At the rev-vdW-DF2 level, Al(CH$_3$) on RhAl(110), Al/Rh-terminated, precovered with Al(CH$_3$) at 6.9 nm⁻² (in-plane cell area 1.01 nm²) shows a shortest bond from adsorbate Al to surface Rh of 2.44 Å, a shortest bond from adsorbate Al to surface Al of 2.83 Å, a Al-C bond length within the adsorbate of 1.98 Å and a C-H bond length within the adsorbate of 1.10 Å.